Simulation summary

Calculations on PtRhNb6 (#200) with r²SCAN yield a density of states at the Fermi level with spin-orbit coupling of 0.85 per eV per atom and a SOC-corrected cohesive energy of 6.46 eV per atom. With r2SCAN+U, we obtain for Mn5SnP6O24 (#1) a shear modulus of 51.5 GPa, a Young's modulus of 137 GPa, a negative ratio of transverse to axial strain of 0.33, a mass per unit volume of 3.61 g/cc, a modulus of hydrostatic compression of 133 GPa and a universal anisotropy factor A_U of 0.24. With r²SCAN, we obtain for NiSc4Ge3 (#25) a formation energy of -0.78 eV per atom. Calculations on IrLa2Si (#38) with r²SCAN yield an interband part of Im ε(ω) at a photon energy of 3 eV of 12 and an interband part of Im ε(ω) at a photon energy of 5 eV of 9.3. Calculations on Sr2TaN3 (Cmc21) with r2SCAN shifted to the HSE06 gap yield a static index of refraction (electronic only) of 2.22, an ε_inf of 4.92, a real part of the complex refractive index at 589 nm of 2.31, an optical anisotropy Δn in the long-wavelength limit of 0.075, a refractive-index anisotropy at 589 nm of 0.086 and an Abbe number of 17. With r2SCAN with spin–orbit coupling, we obtain for C16H13BrO2S (P-1) a magnitude of the valence-band spin splitting of 0.00 meV, a valence-band spin-splitting constant of 0.00 eV Å, a spin splitting Δ_CB of 0.00 meV and a spin-splitting coefficient α for conduction electrons of 0.00 eV Å. Calculations on InAuSe2 (#84) with r2SCAN+rVV10 yield a shear modulus of 6.2 GPa, a Young's modulus of 16.5 GPa, a negative ratio of transverse to axial strain of 0.33, a mass per unit volume of 6.46 g/cc, a modulus of hydrostatic compression of 15.7 GPa and a universal anisotropy factor A_U of 5.3. Calculations on KPtF6 (R-3) with r²SCAN yield a Curie temperature of 88 K, a T_MF of 125 K, a Weiss temperature θ_W of 125 K and a total magnon bandwidth W_mag of 136 meV.